Cs3Tl2GaO6 (C2/m) / HLE16 / electron effective mass m*: 0.43 m₀
TeSe3O (P1), +3% biaxial strain parallel to (001), zero out-of-plane strain / TASK (remark: doubtful) / electron effective mass m*: 1.17 m₀
Pb5S2SeTe2 (I4mm), +3% biaxial strain parallel to (110), zero out-of-plane strain / DFT (PBEsol) / electron effective mass m*: 0.47 m₀
Li4OBr2 (I4/mmm), +2% biaxial strain in the (110) plane / DFT (r2SCAN) / electron effective mass m*: 0.45 m₀
CsBiTe2 (R3m) / DFT (PBEsol) / electron effective mass m*: 0.14 m₀
HgMoO4 (I4_1/a) / rVV10 / electron effective mass m*: 0.54 m₀
Y3TaO7 (Cmcm), -2% biaxial strain in the (010) plane / DFT (PBEsol) (remark: doubtful) / electron effective mass m*: 1.18 m₀
B8 MgTe, +1% [1-100] uniaxial strain / hybrid DFT (HSE06) / electron effective mass m*: 0.27 m₀